| Compound | Case | Functional | Remark | Result |
|---|---|---|---|---|
| pristine InP(110) | surface In atom (bonded to 3 P, and to O of the adsorbate; 2.6 Å below the adsorbate-free surface's top heavy atom) beside reacted RuO4 (split into O3Ru (on In and P) and O (on In and P)), coverage 0.68 per nm² | HSE06 ΔSCF on r²SCAN+rVV10 geometries | its lab check passed, but had no case like this; its calibration, in a metal, may not carry over; other products may be lower | core-level In 3d5/2 binding energy (from the vacuum level of the adsorbate-free surface, calibrated to one measured line) 449.43 eV |
| bare Cu(111) | In atom (in C2H6In; bonded to 2 C, and to 3 Cu of the surface) of the adsorbed product of the step InMe3 → InMe2* + Me*, coverage 1.14 per nm² | PBEsol ΔSCF on r²SCAN+rVV10 geometries | its lab check passed, but had no case like this; its calibration, in a metal, may not carry over; the product may have lower forms | core-level In 3d5/2 binding energy (from the Fermi level, calibrated to one measured line) 443.71 eV |